| Compound | Space group | System | Functional | Remark | Result |
|---|---|---|---|---|---|
| zinc-blende SiGe | F-43m | interstitial Fe, an ordered alloy, charge 0, spin 1, about Td symmetry, nucleus: Si with 4 Ge at 2.40 Å, 9.9 Å from the atom with the most spin, mean of 12 alike | HSE06 | the isotropic part lacks core polarization | ²⁹Si A-tensor principal component of least magnitude 0.88 MHz; middle principal silicon-29 HFC value by magnitude 0.93 MHz; largest-magnitude principal value of the ²⁹Si hyperfine tensor 1.09 MHz |
| gaseous Ni(CO)3(SMe2) | - | name: tricarbonyl(dimethyl sulfide)nickel | PBE0-D3(BJ)//ωB97X-D3(BJ) | not checked against measurements; the double hybrid and the other functionals disagree | vertical IP 7.48 eV; adiabatic ionisation energy 7.04 eV; AEA to a weakly bound anionic complex of fragments 0.64 eV |
| Σ43 (335)[1-10] symmetric tilt grain boundary in fcc Cu | - | - | r²SCAN | not checked against measurements; the work of separation may be too high; may not be converged; may depend on the cell's size | interfacial work of separation 2.85 J/m² |
| non-crystalline In–Ga–Zn oxide with [In]:[Ga]:[Zn] = 1:3:2 | - | O atom (bonded to 1 In, 1 Ga and 1 Zn; 3.19 Å from the defect) at an O vacancy (charge 0; the missing O was bonded to 1 In and 2 Ga; nearest metals Ga at 1.5 Å, Ga at 1.6 Å, In at 2.7 Å, Zn at 3.3 Å and In at 3.5 Å) | r²SCAN | such values missed their lab check; a learned potential made the glass | ¹⁷O quadrupolar coupling constant C_Q 5.43 MHz; quadrupolar asymmetry parameter ηQ 0.23 |